formula  symmetry  system  functional  result
CuMnSeTe  Cm, no. 8  -  DFT-PBEsol  average distance from the Cu site to its 6 nearest neighbors 2.652 angstrom
Li2TaNbO6  C2/m  -2.4% uniaxial strain along [100]  DFT-PBEsol  unit-cell parameter a 4.918 angstrom; lattice parameter b 9.688 angstrom; c lattice constant 10.08 angstrom; volumetric mass density 5.425 g/cm3; average nearest-neighbor distance 1.968 angstrom; minimum first-shell distance around Nb 1.933 angstrom
Sc₂In₂GaN₅ (scandium indium gallium nitride)  Cm, no. 8  -  DFT-PBEsol  volumetric mass density 6.691 g/cm3; average nearest-neighbor distance 2.200 angstrom; unit-cell parameter a 10.45 angstrom; lattice parameter b 3.192 angstrom; c lattice constant 7.801 angstrom; angle β between the conventional lattice vectors a and c 118.8 deg
ordered Sn₀.₁₂₅Si₀.₈₇₅  P4̄3m, no. 215  under biaxial strain of +1% in the (001) plane  MS2  V/N 21.9 Å³ per atom